We ran B1WC on BaCaSbH (P-6m2, no. 187) and found that its theoretical band gap is 1.59 eV. We ran HISS on LiLa2AuO2Te2 (P-4m2, no. 115) (biaxially strained by +1.5% in the (001) plane, cell otherwise fixed) and found that its theoretical lowest direct bandgap is 2.463 eV, its E_strain is 5.205 meV per atom and its ⟨σ_∥⟩ (tension positive) is 2.484 GPa.